- BaYCuTe3 [#63], (130) surface plane: r2SCAN+rVV10 VBM depth below vacuum 4.2 eV
- La3AlS6 [#36], (110) surface plane: r2SCAN+rVV10 VBM depth below vacuum 5.2 eV
- LaPoF [#194], (10-10) surface plane: r²SCAN VBM depth below vacuum 4.4 eV
- Ag3PSe4 [#31], (010) surface plane: r2SCAN+rVV10 VBM depth below vacuum 5.3 eV
- double perovskite Ca2MgWO6, (010) surface plane: r2SCAN+rVV10 VBM depth below vacuum 6.6 eV
- scheelite-type LuVO4, (001) surface plane: r²SCAN VBM depth below vacuum 7.7 eV
- ordered InAs0.25P0.75 [#121], (102) surface plane: r2SCAN+rVV10 VBM depth below vacuum 5.3 eV
- La3AlO6 [#36], (110) surface plane: r²SCAN VBM depth below vacuum 4.8 eV
- Cu2SiO3 [#36], (100) surface plane: r²SCAN VBM depth below vacuum 4.9 eV
- AgBiW2O8 [#12], (110) surface plane: r²SCAN VBM depth below vacuum 6.6 eV
- baddeleyite-type HfO2, (11-1) surface plane: r²SCAN VBM depth below vacuum 6.8 eV
- PbNiF6 [R-3], (01-12) surface: r2SCAN+U VBM depth below vacuum 9.5 eV
- Hg2Zn2TeS3 [C2], (101) surface: r2SCAN+rVV10 VBM depth below vacuum 5.8 eV
- CaBi2O4 [#12], (001) surface plane: r2SCAN+rVV10 VBM depth below vacuum 5.8 eV
- BaZn(BO3)F [#174], (0001) surface plane: r2SCAN+rVV10 VBM depth below vacuum 4.7 eV
- V2SiO5 [#141], (001) surface plane: r²SCAN VBM depth below vacuum 4.7 eV